Calculated properties

1. low-density amorphous InGaZnO₄ (5.53 g/cm³), O atom (bonded to 3 Ga at 1.84 to 1.97 Å), defect-free, quenched sample 3: LAK on r²SCAN geometries (remark: such values missed their lab check; a learned potential made the glass) ¹⁷O QCC (C_Q) 4.14 MHz